MoRu5 in Cm, No. 8 / DFT (PBEsol) / D(E) averaged from about 0.2 eV below to about 0.2 eV above EF: 0.841 states/eV per atom